Calculated properties

Calculations on the (110) surface of Ba2Pt3 (Cmce) (9.7 Å film) with r2SCAN+D3(BJ) yield a workfunction of 2.8 eV.